crystal & space group & case & theory & remark & result \\
\hline
Ca2HfO4 (calcium hafnium oxide) & #55 & point defect Bi(Hf), sublattice concentration 1/4 & GGA-PBEsol & doubtful & total spin magnetic moment of the cell 0.500 μ_B; largest single-site spin moment (m_max) 0.094 μ_B \\
intermetallic Fe3PtNi4 & #139 & point defect Ga(Pt), sublattice concentration 1/4 & r²SCAN & - & substitution energy E_sub 0.3 eV \\
Ca3Ni7Si2 (calcium nickel silicide) & #166 & - & TM & - & D(E) averaged from about 0.4 eV below to about 0.4 eV above EF 0.564 states/eV per atom \\
Ni3Ag6InSb (nickel silver indium antimonide) & #8 & - & HSE & - & formation energy per atom 0.1 eV atom⁻¹ \\
CaYRh4Ge4 (calcium yttrium rhodium germanide) & #123 & point defect Sc(Y), sublattice concentration 1/4 & PET-OMAD-S (machine-learned potential) & - & substitution energy E_sub 0.7 eV \\
stannite-type copper zinc germanium sulfide & - & B substituting for Zn, sublattice concentration 1/4 & LDA & doubtful: it includes the strain energy of another functional's geometry & substitution energy E_sub 1.8 eV \\
AgIBr2 & #12 & point defect Cd(Ag), sublattice concentration 1/8 & GGA-PBEsol & - & calculated electronic gap between occupied and empty levels 0.000 eV \\
Mg2V2O7 (magnesium vanadium oxide) & #12 & - & MS1 & - & hole effective mass mh* harmonically averaged over directions 2.467 m_e \\
Hg4Cd2SeS5 & #1 & - & SOGGA11 & - & formation energy per atom -0.3 eV atom⁻¹ \\
Bi2Se3O10 & C2/c & Au substituting for Se (4-fold site), 1 in 6 & r²SCAN & - & total spin magnetic moment of the cell 3 μ_B; largest single-site spin moment (m_max) 0.461 μ_B \\
intermetallic FeCoNi5Pt & #71 & - & MACE-MPA-0 (machine-learned potential) & - & bulk modulus B0 219 GPa \\
Zn4HgS2Te3 & #160 & - & r²SCAN+rVV10 & - & mean atomic volume 26 Å³/atom \\